First-principles data

| compound | space group | case | theory | surface energy [J/m²] |
|---|---|---|---|---|
| CeThO4(2 0 1) slab | P4/mmm, no. 123 | - | DFT (PBEsol) | 1.05 |
| Ba3O2(O2) | I4/mmm | (110) surface | DFT (r2SCAN) | 0.45 |
| AlHfF7(1 1 -2) slab | P21/c, no. 14 | - | DFT (r2SCAN) | 0.70 |
| Ca3LaFe8As8(0 0 1) slab | P4/mmm, no. 123 | - | DFT (r2SCAN) | 0.61 |